Simulation summary

| Compound | Space group | System | Theory | Result |
|---|---|---|---|---|
| Cs2RbP | Fm-3m, no. 225 | - | DFT-PBEsol | formation energy from the elements -0.12 eV per atom |
| CrNi5 | Cmmm | - | MACE-MPA-0 (machine-learned potential) | compression modulus 208 GPa |
| CuNiMg2 | Fm-3m, no. 225 | - | PET-OMat-S (machine-learned potential) | lowest optical-branch frequency at the BZ center (negative for an imaginary mode) 111.5 cm-1 |
| Al5P4Sb | R3m, no. 160 | +1% biaxial strain in (0001), no Poisson relaxation | DFT-HSE06 | calculated E_gap 0.68 eV |
| SnSc2P | R-3m, no. 166 | - | DFT-r2SCAN | formation energy from the elements -1.18 eV per atom |
| Sc2Si3 | Imm2, no. 44 | constrained to the Y2Si3 lattice | HISS+SOC | calculated E_gap 0.00 eV |
| B4Se4Cl3F | Amm2, no. 38 | - | DFT (LDA) | electron effective mass 0.57 m_0 |
| Hg5CdS2Se4 | P1, no. 1 | - | DFT-PBEsol | mean atomic volume 27.5 Å3/atom |